Computed values

Task: estimate the PBEsol result for the O-decorated Σ9 (221)[1-10] symmetric tilt grain boundary in bcc W (boundary loaded with 1.11 solute atoms per nm²) (remark: the same calculation in r2SCAN missed its lab check).
Answer: E$_{seg}$ at the most stable site (reference: most stable site in bulk W, negative = bound) -3.47 eV